Computed values

Crystal  Space group  Case  Theory  Remark  Result
cubic Y2O3  Ia-3  Ge on Y's site next to a vacancy of O, in its lowest form at each charge  r2SCAN meta-GGA  not checked against measurements  lowest principal value of the elastic dipole tensor for q = +1, E_F = E_VBM (positive = expansive) -9.5 eV; middle principal elastic dipole moment at charge +1, Fermi level at VBM (sign convention: positive expands the crystal) -5.2 eV; highest principal component of the elastic dipole tensor, P_max (charge state +1, Fermi level at the valence band maximum, positive for expansion of the host) -2.8 eV
amorphous In-Zn oxide (In:Zn = 1:1)  -  Zn atom (neighbours O at 2.08, 2.09, 2.10 and 2.20 Å; H at 1.70 Å; nearest metal Zn at 2.82 Å; 1.7 Å from the defect) at interstitial H (charge -1; as H on metal; nearest metals Zn at 1.7 Å, Zn at 1.8 Å, Zn at 2.8 Å, Zn at 3.1 Å and In at 3.5 Å)  r²SCAN ΔSCF  not checked against measurements; a learned potential made the glass; usually not the lowest form at this charge; without the cell's charged background, about 0.2 eV higher per unit of positive charge  Zn 2p chemical shift in binding energy, referenced to the average of all Zn sites in the defect-free film -0.08 eV